First-principles data

Task: estimate the DFT (r2SCAN) result for Zn2Y7H10 in I4/mmm, #139.
Answer: shear modulus 49 GPa and Young's modulus 122 GPa